formula & space group & functional & remark & result \\
\hline
Fe2YZn & R3m, No. 160 & r²SCAN & doubtful; without LO-TO splitting & highest-frequency Γ mode without LO–TO splitting 274 cm^-1 \\
AgRh2Ti3 & P4/mmm, No. 123 & PBEsol & without LO-TO splitting & highest-frequency Γ mode without LO–TO splitting 285 cm^-1 \\
AuPb & P2_1/m, No. 11 & r²SCAN & doubtful & average electron speed at the Fermi level 9.706 10⁵ m/s \\
SeTeW & C2/m, No. 12 & r2SCAN+D3(BJ) & - & a-axis length 14.97 Å; lattice parameter b 3.357 Å; lattice parameter c 6.235 Å; ρ 9.098 g/cm^3; mean nearest-neighbour (NN) spacing 2.613 Å; β (conventional cell) 114.6 degrees \\